Simulation summary

Crystal & Space group & Case & Method & Theoretical band gap [eV] & experiment \\
\hline
titanium(IV) oxide(B) & C2/m, No. 12 & +1% strain along the [010] axis, no transverse cell relaxation & PBEsol & 2.75 & TiO2 (TiO2 (B), C2/m): band gap = 3.0 eV (n-type) \\